BaNiC$_2$ (Amm2), calculated at 600 K by r²SCAN -> frequency below which heat is carried in 100 nm grains (50%) 91 cm-1, frequency below which heat is carried in 100 nm grains (90%) 303 cm-1